Computed values

compound  method  static permittivity  experiment
t-zirconium oxide  PBEsol  50  static permittivity = 26 (tetragonal, ceramic, 298 K, at 100 kHz)